First-principles data

AuRhGeS₄ [Imma], -2.25% biaxial strain in the (100) plane by DFT-LDA → theoretical minimum direct band gap 0.738 eV
Hf4NbN4 [I4/m] by r²SCAN → atomic volume 13 A^3/atom
CrPt₂In [P4/mmm], +2.4% biaxial strain in the (001) plane by WC → net magnetic moment μ 0.0 μB/atom
C₇H₉NO₂S [P1] by HSE06+D3 → theoretical minimum direct band gap 5.216 eV
Y₂WMoGe₂C [Cm], -1.5% uniaxial strain along [001] by PET-OMAD-S (machine-learned potential) → atomic volume 18 A^3/atom
AsS2 [P63/mmc] by MS0 (remark: doubtful: it includes the strain energy of another functional's geometry) → structural energy difference relative to the C2/m form 432.2 meV atom⁻¹
C6H6ClNO [P21] by HSE06+D3(BJ) → theoretical Eg 4.9 eV
ScTiAg₄ [P4/mmm] by PBEsol+SOC → net magnetic moment μ 0.1 μB/atom
YScZr₆Cu₄ [Pmm2] by r²SCAN+D3(BJ)-ATM → theoretical Eg 0.0 eV
Al₂Ni [I4/mcm] by HSE (remark: doubtful: it includes the strain energy of another functional's geometry) → formation enthalpy -0.5 eV atom⁻¹
ZrTi₂GeO₈ [Cm], at 10 GPa by r²SCAN → atomic volume 11 A^3/atom
Ta₁₂RhAuSb₂ [Pmm2], -0.8% biaxial strain in the (001) plane by GGA-PBEsol → mean density of states in a window of roughly ±0.4 eV centred on EF 0.815 states/eV per atom, elastic strain energy 3.177 meV atom⁻¹, average in-plane stress (tensile positive) -3.729 GPa
C₃₄H₂₈N₄ [C2/m], at 6 GPa by PBEsol+D3(BJ) → theoretical Eg 0.9 eV
C₄H₅BrN₂O [P1̄], at 1 GPa by optB88-vdW (remark: doubtful) → average electron effective mass 3.39 m0
Ca₄O₂TeSe [Amm2] by GGA-PBEsol → theoretical Eg 1.4 eV
4H-carborundum, +1.2% shear strain between [1-100] and [0001] by HSE → theoretical minimum direct band gap 4.401 eV, hole effective mass (harmonic mean over directions) 0.664 m0, elastic strain energy 0.794 meV atom⁻¹, shear stress component 2.066 GPa; vs experiment: unstrained SiC (4H, P63mc): hole mass = 1 m_e (300 K); unstrained SiC (cubic, F-43m): smallest direct gap = 6.0 eV (300 K)